Calculated properties

According to r2SCAN+rVV10, WRe3STe7 (space group #6) has a density of 9.268 g cm⁻³, a ⟨dNN⟩ of 2.635 angstrom, a lattice parameter along the a axis of 6.184 angstrom, a cell parameter along the b axis of 3.400 angstrom, a c of 14.25 angstrom and a conventional unit-cell parameter β of 94.07 deg.
As measured, Al2Cu (I4/mcm) has a density of 4.36 g/cm³ (θ) and a = 6.063, c = 4.872 Å (CuAl2 type (tI12)). According to DFT-PBEsol, θ-Al2Cu (space group #140) has a density of 4.492 g cm⁻³, a ⟨dNN⟩ of 2.511 angstrom, a lattice parameter along the a axis of 5.997 angstrom, a c of 4.832 angstrom and a smallest separation between any copper atom and another atom of 2.416 angstrom.
At the PBE+D3(BJ) level, BiVS4 (space group #187) shows a density of 5.364 g cm⁻³, a ⟨dNN⟩ of 2.569 angstrom, a lattice parameter along the a axis of 3.418 angstrom, a c of 11.88 angstrom and a mean distance d_avg of the 3 nearest atoms from the S site of 2.569 angstrom.
At the DFT-PBE level, FeIrMn2 (space group #225) (+1% uniaxial strain along [001]) shows a density of 11.65 g cm⁻³, a ⟨dNN⟩ of 2.549 angstrom, a shortest center-to-vertex distance in the Mn coordination polyhedron of 2.549 angstrom, a maximum distance from Mn to its first-shell neighbors of 2.549 angstrom and a mean transverse normal strain of -0.424 %.
In experiments on Si (phase not stated), the density is 2.33 g/cm³ (77 K). According to DFT-PBE, R8 Si (space group R-3) has a density of 2.562 g cm⁻³, a ⟨dNN⟩ of 2.367 angstrom, a lattice parameter along the a axis of 9.439 angstrom, a c of 5.661 angstrom and a smallest separation between any silicon atom and another atom of 2.363 angstrom.
At the DFT-PBEsol level, Mo4InSe8 (space group #216) (-1.5% uniaxial strain along [110]) shows a density of 6.965 g cm⁻³, a ⟨dNN⟩ of 2.489 angstrom, a shortest center-to-vertex distance in the In coordination polyhedron of 2.528 angstrom and a maximum distance from In to its first-shell neighbors of 2.531 angstrom.
According to DFT-PBEsol, PbHgZnS3 (space group P3m1) has a density of 6.163 g cm⁻³, a ⟨dNN⟩ of 2.483 angstrom, a lattice parameter along the a axis of 4.013 angstrom, a c of 11.00 angstrom and a mean distance d_avg of the 4 nearest atoms from the Pb site of 2.812 angstrom.
According to PBE+D3(BJ), WTaS2Te2 (space group #6) has a density of 8.516 g cm⁻³, a ⟨dNN⟩ of 2.544 angstrom, a lattice parameter along the a axis of 5.940 angstrom, a cell parameter along the b axis of 3.369 angstrom, a c of 13.40 angstrom and a conventional unit-cell parameter β of 95.86 deg.
Experimentally, AlP (F-43m) has a density of 2.42 g/cm³. At the DFT-PBE level, aluminium phosphide (AlP) (space group #187) shows a density of 2.846 g cm⁻³, a ⟨dNN⟩ of 2.568 angstrom, a lattice parameter along the a axis of 3.574 angstrom, a c of 3.056 angstrom and a smallest separation between any aluminum atom and another atom of 2.568 angstrom.
According to rev-vdW-DF2, SnWSe4 (space group P-6m2) has a density of 7.416 g cm⁻³, a ⟨dNN⟩ of 2.652 angstrom, a lattice parameter along the a axis of 3.508 angstrom, a c of 12.99 angstrom and a mean distance d_avg of the 3 nearest atoms from the Se site of 2.652 angstrom.
According to DFT-PBE, ordered Cd0.5Zn0.5P2 (space group #22) has a density of 4.002 g cm⁻³, a ⟨dNN⟩ of 2.325 angstrom, a lattice parameter along the a axis of 4.359 angstrom, a cell parameter along the b axis of 10.39 angstrom, a c of 11.06 angstrom and a mean distance d_avg of the 4 nearest atoms from the P site of 2.388 angstrom.
At the DFT-PBEsol level, CsKSiF6 (space group #216) (-0.75% uniaxial strain along [110]) shows a density of 3.348 g cm⁻³, a ⟨dNN⟩ of 2.004 angstrom, a shortest center-to-vertex distance in the F coordination polyhedron of 1.711 angstrom, a maximum distance from F to its first-shell neighbors of 1.712 angstrom and a mean transverse normal strain of 0.271 %.